First-principles data

With PBE0-D3(BJ)//ωB97X-D3(BJ), we obtain for the gas-phase electron-impact dissociative ionization B(OH2) + e⁻ → H2O⁺ + B + 2e⁻ (remark: not checked against measurements; the neutral has a lower form) a thermochemical threshold energy at 0 K of 12.76 eV.
With r2SCAN+rVV10, we obtain for a 6-atom W cluster on bare β-Si3N4(0001) (remark: the surface is metastable, as it has a lower form; this method missed its lab check; reactions weren't searched for, so a lower one may exist) an energy of a form that breaks surface bonds, relative to the lowest intact form of -0.22 eV.
With DFT-r2SCAN, we obtain for S substituting for Si at the coincidence interface of C54 TiSi2(001) with Si-terminated 3C-SiC(111) (one solute atom per 0.59 nm², matched at 3:7 surface cells, rotated by 10.7°, SiC strained by 1.6% and 1%, with a the shortest axis and c the longest) (remark: not checked against measurements; an idealized interface, with no sites tried inside the SiC) a segregation energy from a substitutional site in bulk TiSi2 (negative if bound) (most stable site) of -0.53 eV.
Calculations on the splitting of the Zr–N bond of ZrF3-NHZr(OH)3 (a molecular model of the oxidised surface of zirconium nitride) on reaction with HCl in water (3 further explicit waters, etchant at 1 mol/L, its parts already together, a path on which the metal first binds the new group) with ωB97M-V/SMD//B3LYP-D4 (remark: this method missed its lab check; the change with temperature is unreliable; the metal has fewer neighbors than in many solids, so may react far more easily than its film; the metal may hold too few waters; ωB97M-V's barriers on metals are below measured ones; forms with a further bridge, which can be much lower, were left out) yield a Gibbs energy barrier at 80 °C (largest rise from the reactants or any minimum reached first) of 63.4 kJ/mol and a log10 of the Eyring rate per bond in s⁻¹ (80 °C, 1 mol/L of preassociated etchant) of 3.5.
Calculations on S off-centre on a vacant Al site in Al (space group Fm-3m) (108-site supercell) with DFT-r2SCAN yield a Bader charge of S of -1.78 e, a shortest S-Al distance of 2.38 Å, a displacement of S off the lattice site of 0.68 Å, a coordination number of S of 3, a relaxation volume of 5.8 Å³ and a lowest principal value of the elastic dipole tensor of 1.6 eV.
Calculations on a bilayer of α-In2Se3-type Ga2S3 (fourfold side up) on α-In2Se3-type Ga2S3 (fourfold side down) in AbBcA BaCcB stacking (sites lettered from the bottom, anions in capitals) with r2SCAN+rVV10 (remark: not checked against measurements) yield an interlayer spacing between the facing atomic planes of 3.147 Å, an electrostatic potential step (vacuum above minus below) of 21.9 mV, an interlayer shear mode of rigid layers of 15.8 cm-1, an interlayer breathing mode of rigid layers of 28.5 cm-1, a mean electrostatic potential at the upper layer's atoms minus the lower's of 20.1 mV and an electron transfer from the lower layer to the upper of -0.60 ×10¹² cm⁻².
With r2SCAN ΔSCF on HSE06 geometries, we obtain for an Al atom (bonded to 5 O at 1.74 to 2.08 Å; 5.2 Å into the amorphous Al2O3 from the interface) in a stack of overlayer of Al2O3 on (001)-oriented GaAs terminated by arsenic atoms (remark: atoms' shifts narrowly missed their lab check; one small model of the interface; the frozen core made Al's shifts 12% off in test molecules) a core-level Al 2p binding-energy shift (relative to the mean line inside the amorphous Al2O3) of 0.08 eV.
Calculations on an O atom (bonded to 1 In and 2 Ga; 3.02 Å from the defect) at an O vacancy holding one H (charge +1; as H on metal; the missing O was bonded to 1 Ga and 2 Zn; nearest metals Zn at 1.9 Å, Ga at 1.9 Å, Zn at 2.3 Å, Zn at 3.5 Å and In at 3.6 Å) in amorphous oxide with a metal composition of In:Ga:Zn = 1:1:4 with HSE06 on r2SCAN geometries (remark: such values missed their lab check; a learned potential made the glass) yield a quadrupole coupling C_Q of ¹⁷O of 5.32 MHz.
With G0W0@r2SCAN + r2SCAN relaxation energies, we obtain for a W substitutional on Al in sapphire (Al2O3) (remark: spin-orbit coupling matters here, and is left out; less sure for a partly filled d or f shell; an unsure finite-size correction; the host's gap may be too narrow; not converged with the cell's size; not checked against measurements) a transition level above valence band (+3/+2) of 2.95 eV.
Calculations on a Zr substitutional on Si in α-quartz SiO2 with DD-RSH-CAM (remark: less sure for a partly filled d or f shell; the carriers may be the host's own; a charge may not be stable; the host's gap may be too wide) yield a transition level above valence band (+2/+1) of 1.78 eV and a transition level below conduction band (+2/+1) of 9.14 eV.
Calculations on the dissociation of adsorbed SiF4 into adsorbed SiF3 and F on the Co/Si-terminated CoSi(100) surface with harmonic transition-state theory on r2SCAN+rVV10//rev-vdW-DF2 (remark: the same calculation in rev-vdW-DF2 missed its lab check on barriers; DFT didn't follow the whole path; the slab's lower magnetic state isn't used) yield a log10 of the forward rate constant in s⁻¹ (200 °C) of 2.2, a log10 of the forward rate constant in s⁻¹ (300 °C) of 3.9, a log10 of the forward rate constant in s⁻¹ (400 °C) of 5.0, a log10 of the backward rate constant in s⁻¹ (300 °C, per site at unit coverages) of -1.4 and a log10 of the reaction probability per collision from the gas (300 °C) of -8.4.
With DFT-r2SCAN, we obtain for an O atom (bonded to 1 In, 1 Ga and 2 Zn; 3.34 Å from the defect) at an O vacancy (charge +2; the missing O was bonded to 1 Ga and 2 Zn; nearest metals Zn at 2.3 Å, Zn at 3.0 Å, Ga at 3.4 Å, Zn at 3.5 Å and Ga at 3.6 Å) in InGaZnO4 in the amorphous phase (remark: such values missed their lab check; a learned potential made the glass; includes a lasting rearrangement of the glass) a quadrupole coupling C_Q of ¹⁷O of -2.45 MHz and a field-gradient asymmetry η of 0.69.